First-principles data

Ru2B3 on top of Ge(110) / r²SCAN with HSE06 band edges (remark: this method failed its lab check) / electron barrier: 0.27 eV / hole barrier: 0.38 eV
TiC on top of β-Ga2O3(001) / r²SCAN with HSE06 band edges (remark: this method failed its lab check) / electron barrier: 0.01 eV / hole barrier: 4.18 eV
a-Sc0.7Hf0.3O1.65 gate dielectric on GaN / r²SCAN with hybrid band edges (remark: a learned potential made the glass; this method failed a lab check: barrier for electrons) / electron barrier: 1.617 eV
WSi2 on top of InAs(110) / r²SCAN with HSE06 band edges (remark: this method failed a lab check: a barrier's change between two contacts on one III–V crystal; this method failed a lab check: a barrier's change between two nitrides or other such compounds on Si or Ge) / electron barrier: -0.64 eV / hole barrier: 0.89 eV
Lu on AlGaSb2(001) / r²SCAN with HSE06 band edges (remark: this method failed a lab check: a barrier's change between two contacts on one III–V crystal; this method failed a lab check: a barrier's change between two nitrides or other such compounds on Si or Ge) / electron barrier: 0.18 eV / hole barrier: 0.67 eV
film of face-centered cubic Pd(110) on cubic GaP(110) / r²SCAN+rVV10 with HSE06 band edges (remark: this method failed a lab check: a barrier's change between two metals on one substrate) / electron barrier: 1.38 eV / hole barrier: 0.84 eV; vs measured: Pd on GaP: Schottky barrier for electrons = 1.33 eV (single crystal, (100) face, 3.8e+17 carriers per cm³, 300 K, 20-45 A Pd interlayer under Au, chemically deposited, photoelectric threshold)
AuZn on Si(110) / r²SCAN with HSE06 band edges (remark: this method failed its lab check) / electron barrier: 0.66 eV / hole barrier: 0.46 eV
Ga on top of diamond(001) / r²SCAN with HSE06 band edges (remark: this method failed its lab check) / electron barrier: 4.78 eV / hole barrier: 0.52 eV